Mn1 P2 Rh1 Sr1 in I-4m2, #119; r2SCAN+SOC; m_orb(Mn) for M ∥ [1 0 −4] -0.001 Bohr magnetons; m_orb(P) for M ∥ [1 0 −4] -0.002 Bohr magnetons; m_orb(Mn) for M ∥ b 0.022 Bohr magnetons; m_orb(P) for M ∥ b 0.003 Bohr magnetons
Bi1 Pd9 V2 in P4/mmm, #123; r2SCAN+SOC; orbital moment of V for c-axis magnetisation 0.029 Bohr magnetons; orbital moment of Bi for c-axis magnetisation 0.004 Bohr magnetons; mL(Bi) with spins along the a direction 0.003 Bohr magnetons
Cu1 Ni1 S4 Sn1 in Imma, #74; r2SCAN+SOC; orbital moment of Cu for c-axis magnetisation 0.014 Bohr magnetons; orbital moment of Ni for c-axis magnetisation 0.061 Bohr magnetons; m_orb(Cu) for M ∥ b 0.014 Bohr magnetons
Ge1 Y1 Zn1 in P6_3/mmc, #194; HSE06+SOC; Seebeck coefficient at zero doping and T = 300 K -8 μV K⁻¹
F1 Fe1 K2 S2 in P-3m1, #164; r2SCAN shifted to the HSE06 gap; absorption coefficient at 589 nm from direct transitions 17 per μm
Hf4 In5 Mn2 in P2/m, #10; r2SCAN meta-GGA; Curie temperature 273 K
CoAuSnSe3 in Cmcm; r2SCAN meta-GGA; abs(CQ) for Au 430 MHz; maximum gold nuclear quadrupole resonance (NQR) frequency 215 MHz
TlPdTc2O8 in P-1; r2SCAN meta-GGA; conduction-band density-of-states effective mass 4.7 m₀; 300 K effective density of conduction-band states NC 2.5e+20 cm⁻³; ΔE to next CB (same spin) 0.22 eV; hole eff. mass 5.2 m₀; valence-band density-of-states effective mass 8.5 m₀; effective density of states in the valence band at 300 K 6.2e+20 cm⁻³
YZr2Co9 in R-3m; r2SCAN+SOC; magnetic anisotropy energy density 1.03 MJ/m³; magnetic anisotropy energy (MAE) 0.12 meV per magnetic atom; μ₀H_a 3.2 T; magnetic hardness parameter 1.41; theoretical maximum energy product 130 kJ/m³
Hf4MnRu3 in Pmmm; r2SCAN meta-GGA; Curie temperature 15 K; magnetic ordering temperature in the mean-field approximation 22 K; Curie-Weiss temperature θCW 22 K; magnon bandwidth 158 meV; Dsw 341 meV Å²; exchange stiffness constant 0.10 pJ/m
CsRb2AuO in P4/mmm; r2SCAN+rVV10; electric field gradient Vzz at Au -0.60 ×10²¹ V/m²; EFG asymmetry parameter η at the Au site 0.00; abs(CQ) for Au 7.87 MHz; maximum gold nuclear quadrupole resonance (NQR) frequency 3.94 MHz
Ca1 Mg1 Si1 in Pnma, #62, free holes; r2SCAN+SOC (remark: The undoped crystal's own electrons and holes change the coefficient by 10 μV/K or more up to 10¹⁸ per cm³ at 300 K, up to 10¹⁹ at 600 K and up to 10²⁰ at 900 K, and the second set's often at heavier doping and lower temperature too. Those values, of which some even have their sign reversed, hang on the gap, and on giving electrons and holes the same relaxation time. r2SCAN usually makes a gap too narrow. HSE06 gives these bands a gap of 0.29 eV); Seebeck coefficient at 900 K and a carrier concentration of 1e+19 cm⁻³ 2 μV K⁻¹
Au1 Mg4 Pt3 in R-3m, #166; r2SCAN meta-GGA; electric field gradient Vzz at Au 0.86 ×10²¹ V/m²; EFG asymmetry parameter η at the Au site 0.00; abs(CQ) for Au 11.4 MHz; maximum gold nuclear quadrupole resonance (NQR) frequency 5.70 MHz
NbRh6Ir2 in C2/m, 193Ir Mössbauer spectrum; r2SCAN meta-GGA; electric quadrupole splitting at the iridium nucleus -0.39 mm/s; electric field gradient Vzz at Ir -2.49 ×10²¹ V/m²; EFG asymmetry parameter η at the Ir site 0.28
Al4 Ir1 La2 Pd3 in P-4m2, #115; r2SCAN meta-GGA; abs(CQ) for Ir 139 MHz; maximum iridium nuclear quadrupole resonance (NQR) frequency 69.4 MHz
Ag1 Al2 Au1 O4 in P-6m2, #187, electron transport; HSE06+SOC; Seebeck coefficient at 300 K and a carrier concentration of 1e+21 cm⁻³ -24 μV K⁻¹
NbNiIrAl in I-4m2; r2SCAN+SOC; magnetic anisotropy energy density -0.13 MJ/m³; magnetic anisotropy energy (MAE) -0.047 meV per magnetic atom
VRh3–InAlAs2(001) interface; r2SCAN meta-GGA; interface energy per unit area 0.73 J m⁻²
O in Fmmm; r2SCAN+rVV10; conduction-band density-of-states effective mass 6.0 m₀; 300 K effective density of conduction-band states NC 3.7e+20 cm⁻³; ΔE to next CB (same spin) 0.26 eV; hole eff. mass 4.0 m₀; valence-band density-of-states effective mass 6.5 m₀; effective density of states in the valence band at 300 K 4.2e+20 cm⁻³
Au2 Ga1 Ni1 O6 in C2/c, #15, gold-197 Mössbauer spectra; r2SCAN meta-GGA; electric quadrupole splitting at the gold nucleus 1.27 mm/s; electric field gradient Vzz at Au 11.0 ×10²¹ V/m²; EFG asymmetry parameter η at the Au site 0.76
Al1 P1 V6 in Pm-3, #200; r2SCAN meta-GGA; Curie temperature 11 K; Dsw 600 meV Å²; exchange stiffness constant 2.9 pJ/m
Mn2FeWO6 in P1; r2SCAN+U; rms vibrational amplitude of manganese along a single axis at T = 0 K 0.046 angstrom; rms vibrational amplitude of iron along a single axis at T = 0 K 0.043 angstrom; rms vibrational amplitude of tungsten along a single axis at T = 0 K 0.028 angstrom; rms vibrational amplitude of oxygen along a single axis at T = 0 K 0.057 angstrom
Cr2 Ga4 Hf1 in I4/mmm, #139; r2SCAN meta-GGA; Curie-Weiss temperature θCW -609 K
Mn5 O12 Si3 in I4_1/a, #88; r2SCAN+U; magnetic ordering temperature in the mean-field approximation 44 K
Ba1 Nb1 O6 Sb1 in P-31c, #163, vacant Ba site (VBa); HSE06 hybrid DFT; trap level Et − Ev (−2/−1) 1.04 eV; trap depth Ec − Et (−2/−1) 3.17 eV
Mn1 Ni4 Zn5 in P4/mmm, #123; r2SCAN+SOC; magnetic anisotropy energy density -0.30 MJ/m³; magnetic anisotropy energy (MAE) -0.23 meV per magnetic atom
Co2 In1 Ir2 Ti2 Zn1 in P-4m2, #115, iridium-193 Mössbauer spectra; r2SCAN meta-GGA; electric quadrupole splitting at the iridium nucleus -0.14 mm/s; electric field gradient Vzz at Ir -0.82 ×10²¹ V/m²; EFG asymmetry parameter η at the Ir site 0.82
Cl2 F2 K2 Mn1 in I4/mmm, #139; r2SCAN+SOC; magnetic anisotropy energy density -0.049 MJ/m³; magnetic anisotropy energy (MAE) -0.044 meV per magnetic atom
beta-K2Te2 in P63/mmc, holes; r2SCAN+SOC (remark: The undoped crystal's own electrons and holes change the coefficient by 10 μV/K or more up to 10¹⁹ per cm³ at 900 K, and the second set's often at heavier doping and lower temperature too. Those values hang on the gap, and on giving electrons and holes the same relaxation time. r2SCAN usually makes a gap too narrow. HSE06 gives these bands a gap of 1.19 eV); Seebeck coefficient at 900 K and a carrier concentration of 1e+18 cm⁻³ 145 μV K⁻¹; Seebeck coefficient at 900 K and a carrier concentration of 1e+21 cm⁻³ 94 μV K⁻¹
SiC(111)B (F-43m) covered by orthorhombic PtSi(100); r2SCAN+rVV10 (remark: this method failed a lab check: work of separation); work of separation (WoS) 2.95 J m⁻²
ZnInGaO4 in R3m, Gd on In's site, in the growth that favours it most; r2SCAN with HSE06 band edges (remark: further charges may be stable); E_f(q = 0, EF = E_VBM) 0.69 eV
Fe2 Ni1 in C2/m, #12; r2SCAN+SOC; orbital magnetic moment of nickel with spins along [0.46 0 1] 0.071 Bohr magnetons; orbital magnetic moment of nickel with spins along [1 0 −0.84] 0.057 Bohr magnetons